{"formula": "perovskite CrCaO3(001)", "case": "10.5 Å thick layer", "xc": "r2SCAN+rVV10", "remark": "not the ground state; doubtful: it includes the strain energy of another functional's geometry", "specific surface energy [J m⁻²]": 1.40}
{"formula": "Pt-Ni-Cu compound Pt2NiCu3", "sg": "C2/m, no. 12", "case": "(100) facet, 11.7 Å thick layer", "xc": "vdW-DF-C09", "remark": "doubtful: it includes the strain energy of another functional's geometry", "specific surface energy [J m⁻²]": 2.68}
{"formula": "Y-Pd-Au compound YPd3Au4", "sg": "Immm, no. 71", "case": "(100) facet, 7.9 Å thick layer", "xc": "r2SCAN+SOC", "remark": "doubtful: it includes the strain energy of another functional's geometry", "specific surface energy [J m⁻²]": 1.39}
{"formula": "Co-Fe compound CoFe", "sg": "Pm-3m, no. 221", "case": "(110) facet, 4.0 Å thick layer", "xc": "TM", "remark": "doubtful: it includes the strain energy of another functional's geometry", "specific surface energy [J m⁻²]": 2.95}
{"formula": "Na4BaAs2 (sodium barium arsenide)", "sg": "R-3m, no. 166", "case": "(11-20) facet, 12.5 Å thick layer", "xc": "HSEsol", "remark": "doubtful: it includes the strain energy of another functional's geometry", "specific surface energy [J m⁻²]": 0.48}
{"formula": "Rh", "sg": "R-3m", "case": "(0001) surface, 13.1 Å film", "xc": "rMS-RPBEl", "remark": "doubtful: it includes the strain energy of another functional's geometry", "specific surface energy [J m⁻²]": 2.06}
{"formula": "La2Ni2O5 (lanthanum nickel oxide)", "sg": "P42/m, no. 84", "case": "(101) facet, 8.3 Å thick layer", "xc": "HISS+SOC", "remark": "doubtful: it includes the strain energy of another functional's geometry", "specific surface energy [J m⁻²]": 1.30}
{"formula": "Mg-La-Au-Zn compound Mg2LaAu4Zn", "sg": "R-3m, no. 166", "case": "(10-10) facet, 5.2 Å thick layer", "xc": "PET-MAD-S 1.6 (machine-learned potential)", "specific surface energy [J m⁻²]": 1.01}